First-principles data

1. Mn at the coincidence boundary between Ir (111) and TiN (001), one solute atom per 1.02 nm², matched at 16:11 surface cells, rotated by 4.3°, TiN strained by 3.6% and 0.3%: DFT (r2SCAN) (remark: this method missed its lab check; an idealized interface, with no sites tried inside the TiN) Rice-Wang change in work of separation per solute atom, solute on the Ir fracture surface (negative if embrittling) -0.09 eV, change in work of separation per unit area (solute on the Ir fracture surface) -0.01 J/m2
2. p(2×2) asymmetric-dimer reconstruction of clean Ge(100), C atom (bonded to 3 H and C; 2.1 Å above the adsorbate-free surface's top heavy atom; one of 2 alike) of intact adsorbed AlEt3, coverage 0.78 per nm²: r2SCAN on r2SCAN+rVV10 geometries (remark: at best metastable, as a reacted form is lower) ground-state QTAIM charge of C 0.10 e, q_Bader(C) with the core hole (hole charge included) -1.11 e, number of electrons gained by the adsorbate on core-hole formation from Bader analysis, which overestimates the charge transfer 0.18, spread of the C 1s initial-state shifts across like atoms (highest minus lowest) 0.44 eV
3. monoclinic HfO2 (P21/c, No. 14), Nb dopant on a Hf site, charge 0, spin 1/2, about C1 symmetry, nucleus: Hf with 7 O at 2.05 to 2.25 Å, 3.45 Å from the atom with the most spin: hybrid DFT (HSE06) (remark: hardly checked against measurements for such a metal; the isotropic part lacks core polarization) ¹⁷⁷Hf HFC principal value Aii (lowest in magnitude) 5.17 MHz, ¹⁷⁷Hf principal hyperfine coupling constant (middle by magnitude) 5.49 MHz, ¹⁷⁷Hf principal hyperfine coupling constant (largest in magnitude) 5.75 MHz
4. (21-31) twin in hcp Ru with Co atoms at the boundary, substituting for Ru, 1.07 solute atoms per nm²: DFT-LDA (remark: the functionals differ on the solute's moment) magnetic moment at the Co solute site 0.00 μ_B
5. adsorbate-free Co (0001) facet, C atom (bonded to 3 H and C; one of 3 alike) of intact adsorbed tBuCOOH, coverage 1.19 per nm²: r2SCAN+rVV10 bonded C–H distance 1.09 Å, bond distance R(C–C) 1.53 Å, vertical position with respect to the top non-H surface atom prior to adsorption 5.4 Å
6. reaction Ti(CH3)2Cp2* → Ti(CH3)Cp2* + CH3* on Si-terminated C54-TiSi2(111) precovered with 17.6 Ti per nm², 1.82 nm² cell: RPBE//rev-vdW-DF2 (remark: the program warned about an electronic state; it may split as it lands; a lower path, on which other bonds change too, may exist; only an estimate, as no saddle converged) transition-state energy relative to the adsorbed reactant 0.35 eV
7. the reaction IrF* → Ir* + F* on Ir(100): harmonic transition-state theory on optB88-vdW//rev-vdW-DF2 (remark: the same calculation in rev-vdW-DF2 missed its lab check on barriers) log10 of the forward rate constant in s⁻¹ at 200 °C -1.8, log10 of the forward rate constant in s⁻¹ at 300 °C 0.7, log10 of the forward rate constant in s⁻¹ at 400 °C 2.5, common logarithm of the rate constant of the back reaction in s⁻¹ per site, at 300 °C and unit coverages 9.5
8. gas-phase dissociative electron attachment e⁻ + YCl2(OtBu) → YCl(OtBu)⁻ + Cl: CCSD(T)//ωB97X-D3(BJ) (remark: not checked against measurements) thermochemical threshold Eth(0 K) 4.01 eV